{"formula": "methylated a-SiO2 (SiOCH model) with 2.8 Si-CH3 and 1.4 OH per nm²", "case": "(diisopropylamino)silane adsorbed, 1.45 nm² supercell, gas pressure 10 Pa", "xc": "transition-state theory on optB88-vdW//r²SCAN+rVV10", "remark": "not checked against measurements; one patch of a glass that a learned potential made; the slab may have a lower form", "log10(equilibrium coverage) of the molecularly adsorbed species at 250 °C, as a fraction of sites and with reactions neglected": -6.2}